Calculated properties

According to PBE, the (100) surface of Zn5Se4Te (I-4m2) (8.3 Å film) has an average nearest-neighbour interatomic distance of 2.454 Å, a height difference between the highest and lowest nuclei in the film of 6.765 Å and a min. internuclear distance of 2.421 Å.

At the LDA level, a sheet of GaTeCl (Pnnm) (1 layer) shows a theoretical band gap Eg of 2.4 eV.

At the LDA level, the (010) surface of Al2 Mo1 (Cmmm) (6.1-Å-thick slab) (remark: doubtful: it includes the strain energy of another functional's geometry) shows a surface energy γ of 2.2 J m-2.

According to PBEsol, the (11-20) surface of Cd1 Sb2 Sn1 (P3m1) (4.6-Å-thick slab) has a VBM depth below vacuum of 5.0 eV.

According to PBEsol, Si4 Ti1 Zr1 (Amm2) has a cell length a of 3.605 Å, a lattice parameter b of 3.592 Å, a c-axis lattice parameter of 14.02 Å, a ρ of 4.602 g/cm3, an average nearest-neighbour interatomic distance of 2.526 Å and a min. internuclear distance of 2.400 Å.

According to PBE+D3(BJ), Cu2 Sb2 Sr1 (P4/nmm) has a D(E) averaged from about 0.4 eV below to about 0.4 eV above EF of 0.269 states/eV per atom.

At the PBE level, the (11-20) surface of Cd2Zn3S4Te (R3m) (8.1 Å film) shows a VBM depth below vacuum of 5.4 eV.

At the PBE+D3 level, Ga_i^0 in Ga2 S1 Te1 (P-6m2) (biaxially strained by +1.5% in the (0001) plane (ordered-cell indices), supercell of 32 atoms, chemical potentials of the pure elements) (remark: doubtful: it includes the strain energy of another functional's geometry) shows an E_form of 1.2 eV.

At the RPBE level, B1 C2 Hg3 Ru9 (P-3m1) shows a net magnetic moment μ of 0.2 μ_B/atom.

According to PET-MAD-S 1.6 (machine-learned potential), the (110) surface of rock-salt magnesium selenide (11.7-Å-thick slab) has a surface energy γ of 0.8 J m-2.

At the PBE level, B2 Ca1 O6 Pt1 (R-3) shows a cell length a of 4.843 Å and a c-axis lattice parameter of 16.21 Å.

At the PBE+D3(BJ) level, a neutral Ce vacancy in CeZrO2S2 (R3m) (24-atom cell) shows a theoretical maximum bandgap in the neighbourhood of the Fermi energy of 0.780 eV and a theoretical HOMO-LUMO gap of 0.780 eV.